When the (201) surface of ZrCoGe (space group Pnma) is calculated with r2SCAN, the work function is 3.9 eV. We ran LDA on ScGe2 (151) (space group Cmcm) and found that its work function is 3.9 eV.